Simulation summary

CsRbMgFeH6 (space group P3m1)
functional: SG4
static dielectric constant κ: 8.7

Sc2Se3 (space group P21/m), (100) surface, 13.0 Å film
functional: GGA-PBEsol
conduction band minimum below the vacuum level: 5.57 eV

SrNi2F6 (space group P-31m)
functional: GGA-PBEsol
elastic stiffness constant C44: 38.67 GPa
highest spin magnetic moment among all atomic sites: 1.675 Bohr magnetons
Poisson's ratio (Hill): 0.344
isotropic aggregate V_P: 5.140 km/s
polycrystalline shear wave velocity: 2.508 km/s
Debye temperature (elastic): 350.9 K

MgIrRhAl (space group F-43m), neutral Al on the Rh site, 32-atom cell
functional: HSE
density of electronic states g(E) within roughly 0.4 eV on either side of the Fermi level: 0.174 states/eV per atom

Sn3Si2C (space group Cm)
functional: PET-OMAD-S (machine-learned potential)
Debye temperature (elastic): 261.4 K

Ir3RhCo4Al8 (space group P4/mmm)
functional: MACE-MPA-0 (machine-learned potential)
Debye temperature (elastic): 489.9 K

FeCo7 (space group P-6m2), (11-20) surface, 6.1 Å film
functional: HISS
net magnetic moment μ: 2.12 μB per atom

FeCo5Ni2 (space group I4/mmm)
functional: HSE
density of electronic states g(E) within roughly 0.2 eV on either side of the Fermi level: 0.303 states/eV per atom
DOS spin polarization near E_F: -33.33 %
highest spin magnetic moment among all atomic sites: 3.244 Bohr magnetons

CoNi2, (0001) film, about 12 Å thick ({111} on the underlying cubic axes), with Cu for the outermost Ni
functional: LDA
density of electronic states g(E) within roughly 0.2 eV on either side of the Fermi level: 1.039 states/eV per atom
DOS spin polarization near E_F: -66.41 %
highest spin magnetic moment among all atomic sites: 1.627 Bohr magnetons

PdAg5 (space group Cmmm), Au substituting for Pd, 1 in 6
functional: optB88-vdW
remark: doubtful
density of electronic states g(E) within roughly 0.4 eV on either side of the Fermi level: 0.279 states/eV per atom

Hf2ZrTiSe8 (space group C2/m)
functional: LDA
remark: doubtful: it includes the strain energy of another functional's geometry
E_form: -1.30 eV atom⁻¹

La8AuZn2 (space group C2/m)
functional: r²SCAN
lattice constant a: 18.84 Å
cell parameter along the b axis: 5.349 Å
lattice constant c: 6.957 Å
calculated density: 6.937 g/cm3
average nearest-neighbor distance ⟨d_NN⟩: 3.111 Å
β (conventional cell): 100.8 deg

BaNi4O8 (space group R-3m), Mg-for-Ni substitution (site 2 of 2), 1 in 8
functional: r²SCAN+rVV10
remark: doubtful: the cells may differ in a second way, such as a distortion that only some of them made, so their differences needn't come from the stated change
highest spin magnetic moment among all atomic sites: 0.849 Bohr magnetons

Li2BaMnV2O8 (space group P-3), neutral vanadium on the Li site, 42-atom cell, from the pure elements
functional: GGA-PBEsol
formation energy E_f: 2.88 eV

CoSbS (space group P21/c)
functional: r²SCAN
avg. distance from S to its 4 NNs: 2.354 Å

CaHfN2 (space group R-3m)
functional: LAK
cell volume per atom: 13.2 Å3/atom